| compound | space group | system | method | remark | result | experiment |
|---|---|---|---|---|---|---|
| Mg5Zn2O7 | C2/m | neutral O vacancy (next to 4 Mg and 2 Zn), 56-atom cell, from the pure elements | DFT (PBEsol) | - | formation energy 5.53 eV | - |
| Pb2Bi2Fe2ZrTiO12 | C2 | - | HSEsol | not the ground state; doubtful: it includes the strain energy of another functional's geometry | energy of mixing from PbBiFeTiO6 and PbBiFeZrO6 in the Imm2 structure -1.442 meV/atom | - |
| NbWSe2Te2 | P3m1 | vanadium on the W site, 1 out of 4 | optB88-vdW | doubtful: it includes the strain energy of another functional's geometry | substitution energy -0.63 eV | - |
| ZrTiS3Se | P3m1 | Hf on the Zr site (Hf_Zr), 1 out of 4 | r²SCAN+D3(BJ) | - | substitution energy -0.12 eV | - |
| Co3Ge2 | P-6m2 | (11-20) surface, 7.7 Å thick | DFT (PBE) | doubtful: it includes the strain energy of another functional's geometry | surface energy 1.39 J/m² | - |
| C | Fd-3m | (111) surface, hydrogen-terminated film, 16.4 Å thick | rev-vdW-DF2 | - | calculated band gap 2.41 eV | bulk C (diamond, Fd-3m): band gap = 5.4 eV (298 K) |
| Sr2TiNbO6 | I4/m | Ca on the Sr site (Ca_Sr), 1 out of 6 | AM05 | doubtful: it includes the strain energy of another functional's geometry | substitution energy 0.47 eV | - |
| InAl3C3 | P-6m2 | - | DFT (PBEsol) | - | lattice constant a 3.403 Å; lattice constant c 9.434 Å | - |
| Li2ZrN2 | P-3m1 | (10-11) surface, 7.5 Å thick | PET-OMAD-S (machine-learned potential) | - | surface energy 2.09 J/m² | - |
| In3Al2As4Sb | Cm | (010) surface, 6.4 Å film | HSE06+D3(BJ) | - | calculated band gap 0.87 eV | - |
| ZrTi3O8 | I-42m | - | rigid-ion Morse (force field) | - | volume 11.3 Å³ per atom | - |
| θ-TaN | - | (11-20) surface, 5.9 Å thick | DFT (PBE) | doubtful: it includes the strain energy of another functional's geometry | surface energy 3.22 J/m² | - |
| SnGe4SeTe4 | Cm | - | r²SCAN+rVV10 | - | lattice constant a 7.239 Å; lattice constant b 4.180 Å; lattice constant c 18.24 Å | - |
| half-Heusler ScNiSb | F-43m | (110) surface, 10.7 Å thick | DFT-LDA | - | ionization energy 3.83 eV | - |
| Al2ClF5 | I4/mmm | - | SevenNet-l3i5 (machine-learned potential) | - | formation energy -3.12 eV per atom | - |
| TaVP2 | Imm2 | (100) surface, 4.9 Å film | vdW-DF | doubtful: it includes the strain energy of another functional's geometry | surface energy 2.59 J/m² | - |